{"formula": "orthorhombic In3Pt2Sr(110) surface", "sg": "Cmcm, orthorhombic", "case": "20.2 Å film", "xc": "GGA-PBEsol", "workfunction [eV]": 2.5}
{"formula": "tetragonal Pd4Zr6TiHf", "sg": "I4mm, tetragonal", "xc": "GGA-PBEsol", "volume per atom [Å^3/atom]": 19}
{"formula": "triclinic P2WO8", "sg": "P-1, triclinic", "case": "point defect S_O (site 4 of 6), 1 in 32", "xc": "HSE06", "calculated largest energy gap near the Fermi level [eV]": 3.047, "calculated gap between the highest occupied and lowest unoccupied levels [eV]": 3.047}
{"formula": "cubic InAgFr2Cl6", "sg": "Fm-3m, cubic", "case": "point defect Br_Cl, 1 in 24", "xc": "HSE06", "ΔE_sub [eV]": 0.3}
{"formula": "monoclinic Ga3AlTe3Se", "sg": "Cm, monoclinic", "xc": "PET-OMat-S+D3(BJ) (machine-learned potential)", "volume per atom [Å^3/atom]": 29}
{"formula": "BaCu2P4", "sg": "Fddd", "case": "(010) surface, 7.5 Å film", "xc": "GGA-PBEsol", "workfunction [eV]": 3.6}
{"formula": "monoclinic Ga4In2Te3Se3", "sg": "Cm, monoclinic", "case": "two-dimensional crystal, 1 layer", "xc": "rev-vdW-DF2", "calculated minimum vertical band gap [eV]": 1.317}
{"formula": "monoclinic SnSi2N4", "sg": "Cc, monoclinic", "case": "neutral point defect V_Sn, 28-atom cell", "xc": "HSE12s", "remark": "doubtful", "calculated largest energy gap near the Fermi level [eV]": 2.009}